Computed values

[HSE06 + spin-orbit coupling] junction between InGaAs (In fraction 0.375) and InGaAs (In fraction 0.5625), (110) orientation, at the in-plane lattice constant of InP: conduction band step from In0.375Ga0.625As to In0.5625Ga0.4375As = 0.003 eV, valence band step from In0.5625Ga0.4375As to In0.375Ga0.625As = 0.030 eV, calculated band gap of In0.375Ga0.625As = 0.575 eV, calculated band gap of In0.5625Ga0.4375As = 0.608 eV
[a dielectric-dependent hybrid + spin-orbit coupling] junction between LaAl0.5Lu0.5O3 and AgTa0.75Nb0.25O3, (001) orientation, at the in-plane lattice constant of LaAl0.5Lu0.5O3 (remark: this method failed a lab check: barrier for electrons): conduction band step from LaAl0.5Lu0.5O3 to AgTa0.75Nb0.25O3 = -3.167 eV
[r2SCAN+rVV10] Pd(111)/InTaO4(−111) (wolframite type) stack: interfacial distance = 1.85 Å
[r2SCAN+rVV10] I4/mcm W5Si3(101) on P3121 AlPO4(10-10): d_min (film–substrate) = 1.88 Å
[r2SCAN+rVV10] Sn(100)/W2C(111) (ζ-Fe2N type) stack: ideal work of separation (W_sep) = 2.37 J/m2, W_adh (upper limit 2 × metal surface energy) = 1.19 J/m2, Young contact angle θY = 0 degrees, interfacial distance = 1.59 Å
[r2SCAN+rVV10] cubic ZnSe(110) covered by cubic Li2AgSb(110): separation work = 0.49 J/m2, d_min (film–substrate) = 2.49 Å, interface dipole Δ = -0.40 eV
[r2SCAN+rVV10 with HSE06 band edges] orthorhombic Ge2ON2(110) with a tetragonal MgF2(100) overlayer: valence band step from Ge2ON2 to MgF2 = -4.03 eV, conduction band step from Ge2ON2 to MgF2 = 1.14 eV
[r2SCAN with HSE06 band edges] Mo3Ga on Ge(111) (remark: this method failed its lab check): n-type SBH = 0.54 eV, p-type SBH = 0.12 eV